First-principles data

* gas-phase reaction between WOCl$_{4}$ and BH$_{3}$ yielding the addition product WH(BH$_{2}$O)Cl$_{4}$: PBE0-D3(BJ)//ωB97X-D3(BJ) (remark: not checked against measurements) relative enthalpy ΔH of the singlet TS in step 1 of 2 at 298 K (separated reactants as zero) -5.0 kJ/mol
* densified amorphous SiO2, one Cl2 molecule, at one cell's lowest site, centred 2.18 Å from the nearest atom of the undisturbed glass, closest contact Cl to O 2.44 Å: rev-vdW-DF2 on r2SCAN+rVV10 geometries (remark: not checked against measurements; the glass is a bond-switching model; for the intact gas, which may also react with the glass) solution energy E$_{sol}$ (gas-phase reference, negative = bound) 1.02 eV
* β-Ga$_{2}$O$_{3}$ (space group C2/m), O interstitial ($\mathrm{O_{i}}$), charge -1, spin 1/2, about Ci symmetry, nucleus: O with 3 Ga at 1.81 to 1.95 Å, 4.59 Å from the atom with the most spin, mean of 2 alike: HSE (remark: this charge is never the stable one) ¹⁷O hyperfine coupling (A$_{xx}$ + A$_{yy}$ + A$_{zz}$)/3 -7.21 MHz, b(¹⁷O) in A∥ = a + 2b -1.69 MHz, ¹⁷O nuclear quadrupole coupling e²Qq/h 6.49 MHz, asymmetry of the EFG tensor 0.15, integrated spin magnetization in the atom's Voronoi volume 0.009 electrons, s-projected spin magnetization within the atom's PAW sphere 0.001 electrons
* reaction Ti(C2H4)CpCl2* → TiCpCl2* + C2H4* on Al-terminated γ-TiAl(110): rev-vdW-DF2 (remark: this method puts whole depositions too far uphill) surface reaction energy ΔE, each adsorbate in its own cell -0.54 eV
* bilayer WSe$_{2}$ (0° twist, sliding from AbA BcB to AbA CaC), at -1% biaxial strain, sites lettered from the bottom, anions in capitals: optB86b-vdW (remark: not checked against measurements) in-plane lattice constant held at that of the equally strained single layer 3.264 Å, change in the electrostatic potential jump, upper minus lower vacuum 93.2 mV, switchable vertical polarization in 2D (half the absolute difference in areal dipole density between the two states) 0.413 pC/m, monolayer 2D elastic constant C11 136.0 N/m, monolayer 2D elastic constant C12 24.4 N/m
* dissociation of adsorbed SiHI$_{3}$ into adsorbed SiI$_{3}$ and H on Cu(111): harmonic transition-state theory on optB88-vdW//rev-vdW-DF2 (remark: the same calculation in rev-vdW-DF2 missed its lab check on barriers; it probably has a faster way to split; no saddle was found on the path; further bonds break past the saddle) log₁₀ of the forward rate constant k$_{f}$ (s⁻¹) at 200 °C 10.8, log₁₀ of the forward rate constant k$_{f}$ (s⁻¹) at 300 °C 11.3, log₁₀ of the forward rate constant k$_{f}$ (s⁻¹) at 400 °C 11.6, log10 of the site-normalized backward rate constant in s⁻¹ at unit coverages, 300 °C 2.5, log10 of the probability of reaction per surface impingement from the gas at 300 °C 0.0
* amorphous Si$_{3}$N$_{4}$ film surface with NH$_{2}$ and NH site densities of 4.3 and 4.3 nm⁻², respectively, reaction N-H* + Ru(tmm)(CO)3 → N-Ru(CO)3(tmm·H)* (Ru(tmm)(CO)3 = tricarbonyl(trimethylenemethane)ruthenium) at a full inhibitor layer of butanoic acid (bound by nPrCOOH + NH2* → C4H7O2* + NH3; 4.3 per nm²), 1.16 nm² cell: optB88-vdW//r2SCAN+rVV10 (remark: not checked against measurements; its edge-sharing tetrahedra may be unusually reactive; one patch of a glass that a learned potential made; the slab has a lower form) reaction energy from the separated reactants to the adsorbed products 1.57 eV
* pair of neutral La and Os atoms in vacuum, lowest electronic state found, classical scattering by the repulsive part of the potential, by centre-of-mass energy: scalar-relativistic PBE0 (remark: not checked against measurements) cross section for momentum transfer at an energy of 100 eV 5.33 Å², cross section for momentum transfer at an energy of 300 eV 3.69 Å², cross section for momentum transfer at an energy of 1000 eV 2.21 Å², cross section for momentum transfer at an energy of 3000 eV 1.25 Å²
* SiO$_{2}$ layer on the 4H-SiC(11-20) surface, Si atom (bonded to 3 C at 1.84 to 1.85 Å; 2.0 Å from the defect's centre; 2.1 Å into the 4H-SiC from the interface) at a C vacancy (charge +2; 3.8 Å into the 4H-SiC from the interface) in a stack: r2SCAN ΔSCF on HSE06 geometries (remark: atoms' shifts narrowly missed their lab check; one small model of the interface; the frozen core made Si's shifts 12% too large in test molecules) Si 2p CLS vs. the same atom with the defect absent 0.97 eV
* amorphous-phase InGaZnO$_{4}$, O atom (bonded to 2 In and 2 Zn; 2.94 Å from the defect) at an O vacancy (charge 0; the missing O was bonded to 1 In, 1 Ga and 1 Zn; nearest metals In at 1.8 Å, Zn at 1.9 Å, Ga at 2.3 Å, In at 2.9 Å and In at 3.5 Å): HSE06 on r2SCAN geometries (remark: such values missed their lab check; a learned potential made the glass) ¹⁷O NMR quadrupolar coupling parameter C_Q -2.87 MHz
* aqueous-phase scission of the silicon–oxygen bond in Si(OSiH$_{3}$)$_{2}$(OCH$_{3}$)-OSiH$_{3}$ (a molecular model for SiO$_{2}$) by the HF$_{2}$⁻ ion, 3 further explicit waters, etchant at 1 mol/L, associative path: PBE0-D3(BJ)/SMD//B3LYP-D4 (remark: this method missed its lab check) Gibbs free energy barrier at 25 °C (largest rise from the reactants or any preceding minimum) 69.9 kJ/mol, common logarithm of the transition-state theory (TST) rate per bond per second in 1 molar etchant at 25 °C 0.5
* (110)-oriented SrTiO$_{3}$/BaZrO$_{3}$ perovskite superlattice, 1 and 1 cation planes in turn, stress-free: LDA (remark: not checked against measurements) ΔE$_{f}$ w.r.t. 0.5 SrTiO$_{3}$ + 0.5 BaZrO$_{3}$ (both perovskite) 158.8 meV per formula unit
* initially clean TiN(100) with 8.4 nm⁻² N exchanged for O, removal of one surface atom as NO(g), 0.71 nm² cell: r2SCAN+rVV10 (remark: not checked against measurements; an upper bound) removal energy at the easiest site found, with any ligands taken from the surface 9.93 eV
* Sc in place of Al paired with a vacancy of N at the 180° domain wall on (10-10) in wurtzite AlN, the zigzag inversion boundary IDB*, charge +1, defect at (0.333, 0.667, 0) and (0.333, 0.667, 0.5) of the non-polar parent's cell, one defect per 93 Å² of wall, wall moving held flat: HSE06 on r2SCAN+rVV10 geometries (remark: not checked against measurements) barrier to domain-wall motion in the defect-free reference, same wall area 3.071 eV
* NiAl(110) / cubic 3C-SiC(111) (Si-terminated) coincidence interface containing interstitial H, one solute atom per 1.16 nm², matched at 10:14 surface cells, rotated by 10.9°, SiC strained by 1.4% and -0.6%: r²SCAN (remark: this method missed its lab check; an idealized interface, with no sites tried inside the SiC) effect of solute on work of separation, per solute atom, Rice-Wang (positive = cohesion-enhancing, negative = embrittling), NiAl-side fracture surface carrying the solute -0.56 eV, change in ideal work of separation per unit area on solute segregation, solute remaining on the NiAl surface -0.08 J m-2
* gas-phase EI fragmentation pathway SnF$_{4}$ + e⁻ → SnF$_{3}$ + F⁺ + 2e⁻: PBE0-D3(BJ)//ωB97X-D3(BJ) (remark: not checked against measurements) thermochemical onset at 0 K 21.80 eV